Simulation summary

Calculations on (3-aminopropyl)triethoxysilane adsorbed on methylated amorphous SiO2 (a model of SiOCH), with 2.8 Si-CH3 and 1.4 OH per nm² (1.45 nm² cell) with transition-state theory on ωB97M-V//r²SCAN+rVV10 (remark: not checked against measurements; one patch of a glass that a learned potential made; the slab may have a lower form) yield an Arrhenius activation energy for molecular desorption (250 °C) of 1.36 eV, a base-10 logarithm of the rate constant for desorption of the intact molecule in s⁻¹ at 150 °C of 4.7, a base-10 logarithm of the rate constant for desorption of the intact molecule in s⁻¹ at 250 °C of 7.8, a base-10 logarithm of the rate constant for desorption of the intact molecule in s⁻¹ at 350 °C of 9.9 and a base-10 logarithm of the rate constant for desorption of the intact molecule in s⁻¹ at 450 °C of 11.4.